Task: estimate the PBEsol result for Al_4/m-HfO2(-111) with 2.3 terminal OH/nm² and 2.3 bridging OH/nm² (no chemical reaction with the support) (remark: the same calculation in r2SCAN+rVV10 missed its lab check; the flat form isn't level).
Answer: E(heaped or upright) − E(flat-lying) -0.03 eV

Task: estimate the HSE06+D3(BJ)//r2SCAN+rVV10 result for a 2-atom Re cluster on bare rutile TiO2(110) (unreacted with the surface) (remark: the same calculation in r2SCAN+rVV10 missed its lab check; the heaped form may be barely stable, or a saddle; depends on the slab's thickness).
Answer: E(heaped or upright) − E(flat-lying) 1.28 eV

Q: What does RPBE give for Fe_5 cluster adsorbed on Pt(111) (no chemical reaction with the support) (remark: the same calculation in r2SCAN+rVV10 missed its lab check)?
A: The E(heaped or upright) − E(flat-lying) is 0.60 eV.

Task: estimate the HSE06+D3(BJ)//r2SCAN+rVV10 result for a 6-atom niobium cluster supported on hydroxylated α-Al2O3(0001) bearing 15.3 bridging OH per square nanometre (no chemical reaction with the support) (remark: the same calculation in r2SCAN+rVV10 missed its lab check; may include a change of the surface itself; rests on an intact structure that is metastable against reacting with the surface; the flat form isn't level).
Answer: E(heaped or upright) − E(flat-lying) -2.26 eV

Task: estimate the rev-vdW-DF2 result for a 2-atom Re cluster adsorbed on Si(111) whose top Si atoms each carry one CH3 (no chemical reaction with the support) (remark: the same calculation in r2SCAN+rVV10 missed its lab check; rests on an intact structure that is metastable against reacting with the surface).
Answer: E(heaped or upright) − E(flat-lying) 0.03 eV

Task: estimate the RPBE result for a 2-atom Zn cluster on Ta(110) (unreacted with the surface) (remark: the same calculation in r2SCAN+rVV10 missed its lab check).
Answer: E(heaped or upright) − E(flat-lying) 0.83 eV

Task: estimate the rev-vdW-DF2 result for Zn_5 adsorbed on F-covered α-cristobalite SiO2(101) (4.9 F/nm²) (no chemical reaction with the support) (remark: the same calculation in r2SCAN+rVV10 missed its lab check; a larger cell may hold a lower, longer shape; the flat form isn't level).
Answer: E(heaped or upright) − E(flat-lying) -0.32 eV

Task: estimate the RPBE result for a 3-atom tin nucleus on the clean RuAl(110) surface (no chemical reaction with the support) (remark: the same calculation in r2SCAN+rVV10 missed its lab check).
Answer: E(heaped or upright) − E(flat-lying) 1.57 eV

Task: estimate the r2SCAN+rVV10 result for Mn_5 adsorbed on pristine CoSi2(111) with an outermost Si-Co-Si trilayer (no chemical reaction with the support) (remark: this method missed its lab check; the heaped form may be barely stable, or a saddle; the flat form isn't level).
Answer: E(heaped or upright) − E(flat-lying) 2.26 eV

Task: estimate the r2SCAN+rVV10 result for a 3-atom Sb cluster on bare NiAl(110) (unreacted with the surface) (remark: this method missed its lab check).
Answer: E(heaped or upright) − E(flat-lying) 1.86 eV

Q: What does PBEsol give for a 6-atom indium nucleus on the clean RuO2(110) surface (no chemical reaction with the support) (remark: the same calculation in r2SCAN+rVV10 missed its lab check; a larger cell may hold a lower, longer shape; the slab's magnetism may be an artefact)?
A: The E(heaped or upright) − E(flat-lying) is 0.35 eV.

Task: estimate the PBEsol result for Re_5 cluster adsorbed on Ti(0001) (no chemical reaction with the support) (remark: the same calculation in r2SCAN+rVV10 missed its lab check; the program warned about an electronic state; the slab's magnetism may be an artefact).
Answer: E(heaped or upright) − E(flat-lying) 1.93 eV